[optB88-vdW] CaPbSe2 in #166: ΔEf = -1.46 eV/atom
[r2SCAN] V3Zn in #65: ΔEf = -0.04 eV/atom
[HSE06] WTa3Se4Te4 in #156 (remark: doubtful: it includes the strain energy of another functional's geometry): ΔEf = -0.55 eV/atom
[SevenNet-l3i5 (machine-learned potential)] Zr2VRe in #166: ΔEf = 0.01 eV/atom